{"compound": "C", "space_group": "P63/mmc", "system": "graphitic structure, in shear on (0001) along [1-100], other stresses relaxed", "method": "r²SCAN+rVV10", "remark": "past the peak, where the crystal may have given way", "gap between the layers (at 7% shear strain) [Å]": 3.349}
{"compound": "HfS2", "space_group": "No. 164", "system": "1T, (0001)[2-1-10] shear, other stresses relaxed", "method": "r²SCAN+rVV10", "remark": "the indices depend on the axes' setting, which may be turned 180° about c from the usual one", "gap between the layers (at 0% shear strain) [Å]": 3.000, "gap between the layers (at 1.4% shear strain) [Å]": 3.001, "gap between the layers (at 3.5% shear strain) [Å]": 3.015, "gap between the layers (at 5.2% shear strain) [Å]": 3.031, "gap between the layers (at 6.1% shear strain) [Å]": 3.041, "gap between the layers (at 7% shear strain) [Å]": 3.052}